Simulation summary

## tetragonal MgIn₂SnN₄ (space group I4̄2m)
r2SCAN results
modulus of rigidity (G): 59 GPa
Young's modulus of elasticity: 156 GPa

## PdAu4In2 (space group Cmmm)
r²SCAN, from the Fermi surface results
mean plasma frequency: 5.80 eV